| crystal | symmetry | case | method | remark | result |
|---|---|---|---|---|---|
| Ir | Fm-3m, #225 | bound vacancy–phosphorus pair, vacancies in equilibrium, under 1 bar of P2, if no compound forms | RPBE on rescaled r2SCAN geometries | not checked against measurements | log10 of the solubility in P atoms per host atom (100 °C) -9.7; log10 of the solubility in P atoms per host atom (400 °C) -6.7; log10 of the solubility in P atoms per host atom (800 °C) -5.3 |
| IrAl | Pm-3m | interstitial P, under 1 bar of P2, if no compound forms | RPBE on rescaled r2SCAN geometries | not checked against measurements; the real crystal is probably full of vacancies, unlike this ideal one; the small cell strains the interstitial, raising its energy | log10 of the solubility in P atoms per host atom (100 °C) -77.1; log10 of the solubility in P atoms per host atom (400 °C) -44.7; log10 of the solubility in P atoms per host atom (800 °C) -29.6 |
| Ru-Al compound RuAl | Pm-3m, #221 | interstitial P (P_i), under 1 bar each of PH3 and H2, if no compound forms | PBEsol on rescaled r2SCAN geometries | not checked against measurements | log10 of the solubility in P atoms per host atom (100 °C) -35.3; log10 of the solubility in P atoms per host atom (400 °C) -19.4; log10 of the solubility in P atoms per host atom (800 °C) -11.9 |
| Ti-Al compound TiAl | P4/mmm, #123 | interstitial P (P_i), under 1 bar of P2, if no compound forms | r2SCAN+rVV10 on rescaled r2SCAN geometries | not checked against measurements; run without spin, though r2SCAN would give the crystal moments | log10 of the solubility in P atoms per host atom (100 °C) -3.4; log10 of the solubility in P atoms per host atom (400 °C) -4.3; log10 of the solubility in P atoms per host atom (800 °C) -4.6 |
| Cu | Fm-3m, #225 | bound vacancy–phosphorus pair, vacancies in equilibrium, under 1 bar each of PH3 and H2, if no compound forms | RPBE on rescaled r2SCAN geometries | not checked against measurements; beyond the dilute limit, so only a formal value | log10 of the solubility in P atoms per host atom (400 °C) -1.0; log10 of the solubility in P atoms per host atom (800 °C) 0.1 |